a Se vacancy with added 2 F near the interface of amorphous Al2O3 on monolayer WSe2 (1.6 Å from interface 1, on the WSe2 monolayer side) was studied in HSE06+D3(BJ) (remark: one site in one model; includes a wider rearrangement of the stack; the passivant doesn't stay bonded at the defect; not checked against measurements), where its Eb relative to 2 free F atoms (positive if bound), at fixed charge q = -2 equals 9.75 eV.
Within DFT (r2SCAN), a V_O–2F complex near the o-Hf0.5Zr0.5O2(100)/a-Al2O3 interface (a-Al2O3 side of interface 1, d = 0.7 Å) (remark: one site in one model; a lower structure may be missing; not checked against measurements) is found to have a binding energy (positive if bound) relative to 2 free F atoms (Fermi level at the VBM of orthorhombic Hf0.5Zr0.5O2) of 5.79 eV and a binding energy (positive if bound) relative to 2 free F atoms (Fermi level at mid-gap of orthorhombic Hf0.5Zr0.5O2) of 9.65 eV.